DFT results

harmonic transition-state theory on optB88-vdW//rev-vdW-DF2 run on reaction Ni(CH2CHCH2)(Cp)* → Ni(cyclo[CCHCHCHCH])(CH2CHCH2)* + H* on Ni/Si-terminated NiSi(111) precovered with 7.8 Ni per nm², slab cell with a surface area of 1.16 nm² (remark: the same calculation in rev-vdW-DF2 missed its lab check on clean surfaces' barriers; an adsorbed state may be short-lived; may be too fast, as any rise to the separated fragments isn't counted) finished: lg(k_fwd/s⁻¹) at 200 °C = 5.3, lg(k_fwd/s⁻¹) at 300 °C = 6.6, lg(k_fwd/s⁻¹) at 400 °C = 7.6
HSE06 on r2SCAN geometries run on Be-substituted 4H-SiC (P63mc, 6.25% of Si atoms replaced, dopant density 3.0×10²¹ cm⁻³), periodically repeated neutral dopants, h site coordinated by 4 C, r2SCAN lattice constants of the pristine host, site symmetry 3m, no SOC (remark: not checked against measurements; another form is close in energy, and other methods may prefer it; its carriers are neither clearly free nor bound) finished: CBM energy of the doped crystal relative to the pristine CBM, after alignment at the host cores = 0.267 eV, conduction-band-edge spectral weight after doping = 98 %, Be character at the bottom of the conduction band = 0.6 %
DD-PBE0 on HSE06 geometries run on 3C-SiC, point defect Fe(Si), 3C polytype, charge +2, spin 1, about Td symmetry, nucleus: Si with 4 C at 1.88 to 1.90 Å, 6.17 Å from the atom with the most spin, mean of 12 alike (remark: may be spin-contaminated; the isotropic part lacks core polarization) finished: ²⁹Si isotropic hf coupling (Axx + Ayy + Azz)/3 = -0.88 MHz, b(²⁹Si) (A∥ = a + 2b) = 0.04 MHz
PBEsol on r2SCAN geometries run on Ga on Nb's site in amorphous NbN, mean over sites (remark: not checked against measurements; a learned potential made the glass; some hops end in hardly any well; only 2 sites gave a value; sites were chosen for an easy hop of the host's atom) finished: vacancy-mediated migration barrier into an adjacent Nb vacancy = 0.15 eV
hybrid DFT (HSE06) run on wurtzite GaN with 16.7% Fe on the cation sublattice, zero external stress, random alloy modelled by one Ga40Fe8N48 SQS, no domain walls (remark: not checked against measurements; an electronic state is unsure) finished: second-order elastic constant C11 = 346 GPa, second-order elastic constant C12 = 137 GPa, second-order elastic constant C13 = 107 GPa, second-order elastic constant C33 = 372 GPa, second-order elastic constant C44 = 92 GPa
transition-state theory on HSE06-D3(BJ)//r2SCAN+rVV10 with a ωB97M-V cluster correction run on 2×1-reconstructed silicon (100) surface with each dimer capped by one NH2 and one H, every NH2 at the same end along the row, reaction N-H* + ZrCp(NMe2)3 → N-Zr(C5H5)(NMe2)2* + HNMe2 (first ligand exchange), A_cell = 1.18 nm² (remark: r2SCAN+rVV10 missed its lab check on barriers) finished: log_10 k(100 °C) for barrier crossing by the adsorbed reactant (k in s⁻¹) = 6.0, log_10 k(200 °C) for barrier crossing by the adsorbed reactant (k in s⁻¹) = 7.2, log_10 k(300 °C) for barrier crossing by the adsorbed reactant (k in s⁻¹) = 7.9, log_10 k(400 °C) for barrier crossing by the adsorbed reactant (k in s⁻¹) = 8.4
RPBE run on Pd2Si (P-62m, no. 189), Fe2P-type, uniaxial tension along [2-1-10], other stress components relaxed (remark: the same calculation in r2SCAN missed its lab check) finished: ideal tensile strength σ_ideal at the first Cauchy stress maximum = 5.98 GPa
HISS run on interstitial O near the interface of amorphous ZrO2 on amorphous Al2O3, 5.5 Å into the amorphous Al2O3 from interface 1, bonded to 2 Al + 1 O at charge 0, bonded to 4 Al at charge -2 (remark: one site in one model; shallow levels aren't counted; includes a wider rearrangement of the stack) finished: stable charge state at the VBM of amorphous ZrO2 = 0.00 e, stable defect charge for the Fermi level at the bottom of the conduction band of amorphous ZrO2 = -2 e
PBEsol on HSE06 geometries run on zinc-blende SiGe (F-43m, no. 216), point defect Mn(Si), an ordered alloy, charge 0, spin 3/2, about C3v symmetry, nucleus: Si with 4 Ge at 2.38 to 2.40 Å, 3.92 Å from the atom with the most spin, mean of 3 alike (remark: may be spin-contaminated; sensitive to the k-mesh; the isotropic part lacks core polarization) finished: ²⁹Si isotropic hf coupling (Axx + Ayy + Azz)/3 = -5.54 MHz, b(²⁹Si) (A∥ = a + 2b) = -0.30 MHz
HSE06 + one-dimensional multiphonon theory run on beta-Ga2O3, Hf(Ga)–V(Ga) pair, 4-fold O-coordinated Ga site (mean distance 1.84 Å) and 4-fold O-coordinated Ga site (mean distance 1.84 Å), total magnetic moment 2 μB for q = +2 and 1 μB for q = +1 (remark: one charge is never the lowest (negative U); the pair isn't bound at some charges; the carrier changes its orbital on the way; one vibration describes it poorly; the host also self-traps holes; from an extrapolated curve; other routes probably dominate; the repulsion is overstated; such values missed their lab check badly, and real capture can be far faster) finished: hole capture cross section by direct multiphonon emission at 300 K for the defect in charge state +1 = 3.6e-21 cm², hole capture cross section by direct multiphonon emission at 150 K for the defect in charge state +1 = 1e-22 cm², hole capture cross section by direct multiphonon emission at 450 K for the defect in charge state +1 = 1.9e-20 cm², nonradiative hole capture coefficient at 300 K, direct multiphonon emission, for a centre initially in charge state +1 = 2.2e-14 cm³/s, thermal activation energy of σp near 300 K, hole capture by the defect in charge state +1 = 0.12 eV
ωB97X-D3(BJ) run on the reactant complex of the gas-phase ligand exchange In(CH3)F2 + Al(CH3)3 → In(CH3)2F + Al(CH3)2F, singlet finished: aluminum–fluorine distance for the bond that the reaction forms = 3.99 Å, Al-F Mayer bond order (bond formed by the reaction) = 0.00
LDA on r2SCAN+rVV10 geometries run on isolated slab with 6 metal-atom layers built from bulk antipolar Pbca Hf0.5Zr0.5O2 in the (100) orientation, Miller indices referred to a 10.0 × 5.2 × 5.1 Å cell, alternating Hf and Zr planes, 2 HCl adsorbed per 27 Å² cell on each surface (remark: not checked against measurements) finished: surface formation energy (mean of both faces, relative to the crystal and free HCl at 0 K) = -0.53 J/m2, E_rel w.r.t. monoclinic P21/c bulk and HCl(g) at 0 K = -118.0 meV per cation, relative energy of the parent bulk polymorph, referenced to bulk monoclinic P21/c = 26.8 meV per cation
r2SCAN ΔSCF run on InGaZnO4 quenched into the amorphous state at 270 K ps⁻¹, metal with a share of the trapped electrons at interstitial H (charge -1; with two electrons trapped on metals) (remark: not checked against measurements; a learned potential made the glass; without the cell's charged background, about 0.2 eV higher per unit of positive charge; some sites may ionize in a larger cell; some sites aren't minima in HSE06; some sites include a lasting rearrangement of the glass; most sites are probably less stable than at charge +1) finished: ΔEB(In 3d) relative to the In average in the defect-free film (mean of 38 sites where the atom is In) = -0.42 eV, lowest In 3d chemical shift from the mean indium binding energy in the defect-free film (38 sites where the atom is indium) = -0.85 eV, Eb(In 3d, highest of 38 In sites) − Eb(In 3d, defect-free film mean) = 0.08 eV, In 3d core-level shift (CLS) averaged over the 18 sites with 4 O as bonded neighbours and referenced to the mean In binding energy in the defect-free film = -0.46 eV
rev-vdW-DF2 on r2SCAN+rVV10 geometries run on Si40O40N18C10H14 model of amorphous SiOCN with 11 at.% hydrogen, reaction Si-N + H2S → Si-SH + H-N of one molecule with one Si-N bond, one representative bond, length 1.81 Å, reacting Si center with 2 O and 2 N neighbors, departing N with 3 Si at 106° and 127° relative to the bond (remark: barely checked against measurements; the glass is a bond-switching model; probably about 0.2 eV too low, to judge by coupled cluster on molecules) finished: saddle-point energy (isolated molecule + pristine glass taken as zero) = 2.02 eV, activation barrier ΔE‡ referenced to the molecule's most stable precursor state at the bond = 2.37 eV
HSE06 on r2SCAN geometries run on amorphous ternary oxide containing indium and gallium in a mole ratio of 1 to 5, O atom (bonded to 2 In and 2 Ga; to 2 In and 1 Ga without the defect; 3.12 Å from the defect) at interstitial H (charge -1; as a hydroxyl; nearest metals Ga at 2.3 Å, Ga at 2.6 Å, In at 2.7 Å, Ga at 2.8 Å and Ga at 3.1 Å) (remark: such values missed their lab check; a learned potential made the glass; metals trap two of the electrons, and in HSE06 such forms are almost never as stable as charge +1; the sign means little, as η is near 1) finished: ¹⁷O QCC (C_Q) = 1.92 MHz
PBEsol on rescaled r2SCAN geometries run on Mo3Si (Pm-3n, no. 223), suspended (111)-oriented film, 0.74 nm in thickness,, thickness 11 atomic layers, two Si-terminated surfaces, T = 300 K, I ∥ [10-1] (remark: not checked against measurements) finished: conductance per unit width in the ballistic limit = 3.24 G₀/nm, ballistic Landauer conductance per cross-sectional area G/A = 0.341 ×10¹⁵ S/m², area-normalized ballistic conductance relative to bulk = 0.443, σ/σ_bulk (same constant τ) = 0.112
PBEsol on HSE06 geometries run on 2H-AlN, Sc(Al)–V(N) pair, charge -1, spin 1, about Cs symmetry, nucleus: N with 4 Al at 1.87 to 1.93 Å, 3.56 Å from the atom with the most spin, mean of 4 alike finished: ¹⁴N isotropic hyperfine coupling constant = 10.6 MHz, nitrogen-14 anisotropic hyperfine parameter (A∥ − a)/2 = 1.15 MHz, ¹⁴N NQCC = -0.17 MHz, Voronoi spin population of the atom = 0.056 electrons
HISS run on theta-Al2O3 (C2/m), Mg on Al's site, on the Al site with 6 O neighbours at a mean 1.93 Å, net spin 2 μB at charge +1 and 1 μB at charge 0 (remark: such values missed their lab check) finished: ħω_eff, charge state q = +1, along the +1/0 configuration coordinate = 55 meV, Franck–Condon energy EFC in final charge state 0, from the ground-state geometry of initial charge state +1 = 1.64 eV, Huang–Rhys factor in charge state 0, starting from the geometry of charge state +1 = 24, ħω_eff, charge state q = 0, along the +1/0 configuration coordinate = 63 meV, luminescence band width at 0 K for capture of an electron by the defect with charge +1 = 0.79 eV
RPBE//r2SCAN+rVV10 run on fluorinated monoclinic ZrO2(-111) surface at a F coverage of 18.0 nm⁻², ligand transfer F* + BBr3 → Br* + BFBr2, which hands Br to a top Zr atom (originally bonded to 5 F and 3 O), 1.33 nm² slab cell (remark: r2SCAN+rVV10 missed its lab check on barriers; a higher saddle may lie on the way; the starting site has a lower form; the surface is metastable, as it has a lower form) finished: ΔE‡ relative to the adsorbed state = 1.19 eV, energy of the transition state relative to the isolated reactants = 1.56 eV, reverse barrier from an intermediate = 0.01 eV
DD-PBE0 on HSE06 geometries run on alpha-quartz GeO2 (P3121), Mg on Ge's site, charge +2, spin 2, about C1 symmetry, nucleus: Mg with 5 O at 2.00 to 2.24 Å, part of the defect, 3.42 Å from the atom with the most spin (remark: a lower, rearranged state exists; the ground state is unsure; the isotropic part lacks core polarization) finished: ²⁵Mg isotropic hyperfine coupling constant = 2.29 MHz, anisotropic ²⁵Mg hyperfine coupling constant b (A∥ = a + 2b) = 0.05 MHz
HISS run on monoclinic HfO2 (P21/c), vacancy of O next to a vacancy of O, on the O site with 4 Hf neighbours at a mean 2.20 Å and the O site with 4 Hf neighbours at a mean 2.20 Å, net spin 0 μB at charge -2 and 1 μB at charge -3 (remark: the spin is unsure; a lower electronic state was found; such values missed their lab check) finished: Franck–Condon energy EFC in final charge state -2, from the ground-state geometry of initial charge state -3 = 0.61 eV, Huang–Rhys factor in charge state -2, starting from the geometry of charge state -3 = 14, ħω_eff, charge state q = -2, along the -2/-3 configuration coordinate = 30 meV, Franck–Condon energy EFC in final charge state -3, from the ground-state geometry of initial charge state -2 = 0.57 eV, Huang–Rhys factor in charge state -3, starting from the geometry of charge state -2 = 13, ħω_eff, charge state q = -3, along the -2/-3 configuration coordinate = 29 meV
HSE06 on r2SCAN geometries run on amorphous ternary oxide containing gallium and zinc in a mole ratio of 1 to 2, Zn atom (bonded to 4 O; 3.67 Å from the defect) at an O vacancy (charge +2; the missing O was bonded to 1 Ga and 3 Zn; nearest metals Zn at 2.1 Å, Ga at 2.3 Å, Zn at 2.5 Å, Zn at 2.7 Å and Zn at 2.9 Å) (remark: such values missed their lab check; a learned potential made the glass; includes a lasting rearrangement of the glass) finished: ⁶⁷Zn NMR quadrupolar coupling parameter C_Q = 48.5 MHz
LAK on r2SCAN geometries run on a-In–Ga–Zn–O with cation ratio In:Ga:Zn = 5:1:6, O atom (bonded to 4 Zn; 3.28 Å from the defect) at interstitial H (charge -1; as H on metal; nearest metals Zn at 1.7 Å, Zn at 1.8 Å, Zn at 2.9 Å, Zn at 2.9 Å and In at 3.1 Å) (remark: such values missed their lab check; a learned potential made the glass; usually not the lowest form at this charge) finished: ¹⁷O QCC (C_Q) = -2.05 MHz
rev-vdW-DF2 run on ZrSSe (S-Zr-Se from the top) on SnS2 in the AbC AbC stacking, bottom-up stacking notation, uppercase anions, strained into a commensurate 1×1 cell (remark: not checked against measurements; sensitive to the choice of valence shells) finished: perpendicular distance between facing atomic planes of neighbouring layers = 2.909 Å